MgCd₂HgTe₄ in P3m1, P3m1 order with 10% unlike pairs / LDA / total energy with respect to the P3m1 configuration with 20% unlike-atom pairs: -0.835 meV/atom
TaMoSi2C4 in P3m1, P3m1 order with 30% unlike pairs / HSE (remark: doubtful: it includes the strain energy of another functional's geometry) / total energy with respect to the P3m1 configuration with 20% unlike-atom pairs: 64.32 meV/atom
Hf2ZrSiC4 in P3m1, P3m1 order with 30% unlike pairs / rSCAN (remark: doubtful: it includes the strain energy of another functional's geometry) / total energy with respect to the P3m1 configuration with 20% unlike-atom pairs: 0.827 meV/atom
MgCdHg₂Se₄ in P3m1, P3m1 order with 40% unlike pairs / SCAN+rVV10 (remark: doubtful: it includes the strain energy of another functional's geometry) / total energy with respect to the P3m1 configuration with 20% unlike-atom pairs: 2.638 meV/atom
HfWSi₂C₄ in P3m1, P3m1 order with 30% unlike pairs / vdW-DF2 (remark: doubtful: it includes the strain energy of another functional's geometry) / total energy with respect to the P3m1 configuration with 20% unlike-atom pairs: 24.80 meV/atom